Computed values

At the PBE level, NiRh2Te4 (Cm) (remark: doubtful: it includes the strain energy of another functional's geometry) shows a mixing energy relative to Rh3Te4 and Ni3Te4 in the C2/m structure of -0.914 meV atom⁻¹.